Simulation summary

## tetragonal CuLiPO4 [I-4]
r²SCAN+U results
shear modulus: 31 GPa
Young's modulus E: 81 GPa